DFT results

| compound | space group | case | theory | remark | result |
|---|---|---|---|---|---|
| (101)-oriented protactinium(IV) bromide surface | I4<sub>1</sub>/amd, no. 141 | 5.9-Å-thick slab | HSEsol | - | net magnetic moment μ 0.20 μB per atom |
| HfS<sub>3</sub>SeSn | P3m1, no. 156 | neutral S vacancy (site 1 of 3), 24-atom simulation cell | PBEsol0 | - | calculated largest eigenvalue gap in the neighborhood of the Fermi level 1.968 eV; calculated E<sub>gap</sub> (HOMO-LUMO) 1.968 eV |
| (110)-oriented Pb<sub>3</sub>S<sub>2</sub>Se surface | I4/mmm, no. 139 | 12.0-Å-thick slab | PBEsol | - | average nearest-neighbor distance ⟨d<sub>NN</sub>⟩ 2.760 Å; geometric slab thickness excluding atomic radii 9.032 Å; closest atom–atom distance 2.702 Å |
| (111)-oriented nickel disilicide surface | Fm-3m, no. 225 | 6.3-Å-thick slab | PET-OMat-S (machine-learned potential) | - | surface energy 1.14 J/m2 |
| AgAl<sub>3</sub> intermetallic | C2/m, no. 12 | (100) slab, 4.8-Å-thick slab | PBE | - | vacuum work function 4.29 eV |
| ordered Hf<sub>0.5</sub>Ti<sub>0.25</sub>Zr<sub>0.25</sub>Se<sub>1.75</sub>Te<sub>0.25</sub> | - | atomically thin sheet | PBEsol | - | E<sub>mix</sub> (reference: Hf<sub>3</sub>ZrSe<sub>7</sub>Te and Ti<sub>3</sub>ZrSe<sub>7</sub>Te sheets of the same type) 7.973 meV per atom |
| Lu<sub>2</sub>O<sub>3</sub>S<sub>3</sub>Y<sub>2</sub> | Pm, no. 6 | - | PBEsol | - | calculated bandgap 2.06 eV |
| CoCu2 | I4/mmm | (100) surface, 4.9 Å film | MEAM (force field) | - | surface energy 1.57 J/m2 |
| (100)-oriented copper germanium telluride surface | Imm2, no. 44 | 4.3-Å-thick slab | rev-vdW-DF2 | doubtful: it includes the strain energy of another functional's geometry | surface energy 0.39 J/m2 |
| ordered BaZr<sub>0.5</sub>Ti<sub>0.5</sub>O<sub>3</sub> | Fm-3m, no. 225 | - | SevenNet-l3i5 (machine-learned potential) | - | heat of formation -3.16 eV atom⁻¹ |
| O<sub>4</sub>SiW | Cmmm, no. 65 | - | PBEsol | doubtful | electronic density of states near the Fermi level (within about 0.4 eV) 0.250 states/eV per atom |
| CuGaO2 | - | F substituting for O (site 3 of 4) in a sheet, 25% F | MS2 | doubtful | vacuum work function 4.93 eV |
| MgInAlO4 | R3m | Ti substituting for Al, 1 in 4 | RPBE | doubtful: the moment doesn't fit the electron count, so bands are partly filled on this k-mesh | calculated largest eigenvalue gap in the neighborhood of the Fermi level 2.758 eV; calculated E<sub>gap</sub> (HOMO-LUMO) 0.000 eV |
| ordered In<sub>0.5</sub>Al<sub>0.5</sub>P<sub>0.75</sub>As<sub>0.25</sub> | R3m, no. 160 | Cd atom occupying an Al lattice site (next to 3 As and 1 P), 1-in-8 replacement | LDA | doubtful | net spin magnetisation per cell 0.001 Bohr magnetons; highest spin magnetic moment among all atomic sites 0.000 Bohr magnetons |
| (010)-oriented GeNi<sub>3</sub>PdSi surface | P2<sub>1</sub>/m, no. 11 | 7.5-Å-thick slab | MACE-MPA-0 (machine-learned potential) | - | surface energy 1.71 J/m2 |
| ordered ZrPtSi<sub>0.5</sub>Ge<sub>1.5</sub> | Pmm2, no. 25 | - | LDA | doubtful: the cell and its end members may not have kept one structure | mixing energy relative to ZrPtSi<sub>2</sub> and ZrPtGe<sub>2</sub> in the Pmma structure -0.528 meV per atom |
| Mn<sub>2</sub>PSbSe<sub>6</sub> | R3, no. 146 | atomically thin sheet, 2 monolayers | rVV10 | - | average nearest-neighbor distance ⟨d<sub>NN</sub>⟩ 2.462 Å; thickness d from the bottommost to the topmost atom 10.23 Å; mean interlayer distance 6.571 Å |
| ordered W<sub>0.25</sub>Mo<sub>0.75</sub>STe | P3m1, no. 156 | Se atom occupying a S lattice site (site 3 of 4), 1-in-16 replacement | LDA | doubtful: it includes the strain energy of another functional's geometry | energy of substitution 0.63 eV |
| (10-10)-oriented C<sub>2</sub>SiTa surface | P6<sub>3</sub>mc, no. 186 | 5.5-Å-thick slab | PBEsol | - | electron affinity 5.00 eV |
| ordered Sn<sub>0.125</sub>Si<sub>0.375</sub>Ge<sub>0.5</sub> | P3m1, no. 156 | neutral Ge vacancy (next to 1 Ge and 3 Sn), 32-atom simulation cell | PBEsol | - | average outward displacement of the defect's nearest neighbors -0.417 Å; maximum change in position of a host atom 0.426 Å |
| TaW intermetallic | - | (100) thin film, thickness ~10 Å, Ti replacing the outermost Ta atoms | RPBE | - | vacuum work function 3.60 eV |
| Li7Mg | P-6m2 | neutral H interstitial, 48-atom cell, Mg-rich | PBE | doubtful: it includes the strain energy of another functional's geometry | formation energy -0.43 eV |
| (11-20)-oriented C<sub>2</sub>HfSi surface | P6<sub>3</sub>mc, no. 186 | 5.0-Å-thick slab | PBE | - | average nearest-neighbor distance ⟨d<sub>NN</sub>⟩ 1.917 Å; geometric slab thickness excluding atomic radii 3.506 Å; closest atom–atom distance 1.790 Å |
| ullmannite (nickel antimonide sulfide) | - | Cu atom occupying a Ni lattice site, 1-in-8 replacement | PBE | - | energy of substitution 0.67 eV |
| (11-20)-oriented lanthanum lutetium oxide surface | P3m1, no. 156 | 3.8-Å-thick slab | SevenNet-l3i5 (machine-learned potential) | - | surface energy 0.83 J/m2 |
| Ge3C2S2 | P3 | As substituting for S (3-fold site), 1 in 8 | PBEsol | - | electronic density of states near the Fermi level (within about 0.4 eV) 0.074 states/eV per atom |
| ordered AgI<sub>0.5</sub>Br<sub>0.5</sub> | P4/mmm, no. 123 | - | WC | doubtful: it includes the strain energy of another functional's geometry | mixing energy relative to AgBr and AgI in the Fm-3m structure 5.802 meV per atom |
| tantalum molybdenum selenide (TaMoSe<sub>4</sub>) | Cm, no. 8 | atomically thin sheet, 3 monolayers | LDA | - | vacuum work function 5.83 eV |
| rutile CrO2 | P42/mnm | (001) surface, 7.3 Å film | PBE | - | surface energy 1.41 J/m2 |
| (100)-oriented SeTe<sub>2</sub>Zn<sub>3</sub> surface | Imm2, no. 44 | 4.2-Å-thick slab | PBEsol | - | electron affinity 3.08 eV |
| aluminum indium nitride (Al<sub>5</sub>InN<sub>6</sub>) | P31m, no. 157 | (10-10) slab, 14.4-Å-thick slab | HSE06@PBE | - | electron affinity 3.25 eV |
| Pd<sub>2</sub>Ni<sub>3</sub> intermetallic | C2/m, no. 12 | - | PET-OMat-S (machine-learned potential) | - | modulus of rigidity (Hill average) 61.40 GPa; Young's modulus E in the Hill approximation 165.6 GPa; isotropic Poisson ratio (VRH) 0.348; longitudinal sound velocity v<sub>l</sub> (polycrystalline) 5.096 km s⁻¹; transverse sound velocity v<sub>t</sub> of the polycrystalline aggregate 2.459 km s⁻¹; elastic Debye temperature θ<sub>D</sub> 352.5 K |